[r2SCAN+rVV10] Li3SbNi2O6 (space group C2/m), neutral nickel-site vacancy, 36-atom cell, chemical potentials of the pure elements (remark: doubtful: it includes the strain energy of another functional's geometry): E_form = 3.01 eV
[GGA-PBEsol] In7P5Sb2 (space group P1), neutral phosphorus-site vacancy (site 4 of 5), 28-atom cell, chemical potentials of the pure elements: E_form = 2.27 eV
[SCAN+rVV10] Mo2InGaO8 (space group C2) (remark: doubtful: it includes the strain energy of another functional's geometry): formation enthalpy = -2.00 eV per atom
[r²SCAN] Au2In3, (0001)-oriented slab, roughly 13 angstroms thick: density of states within about 0.2 eV of the Fermi energy = 0.355 states/eV per atom
[r²SCAN] Pd8AuSn2 (space group Immm), (001) surface plane, 17.9 Å thin film: mean nearest-neighbor separation = 2.696 angstrom, slab thickness d between the centres of the outermost atoms = 16.38 angstrom, closest atom–atom distance = 2.621 angstrom
[r2SCAN+SOC] MgScAu2 (space group P6_3/mmc), neutral magnesium-site vacancy, 32-atom simulation cell: density of states within about 0.4 eV of the Fermi energy = 0.533 states/eV per atom
[GGA-PBEsol] Cu12AlSn3 (space group P-6m2): density of states within about 0.4 eV of the Fermi energy = 0.295 states/eV per atom
[MS0] A15 V3Sb, tin dopant on an antimony site, on 1 of 8 sublattice sites (remark: doubtful: it includes the strain energy of another functional's geometry): substitution energy = 0.50 eV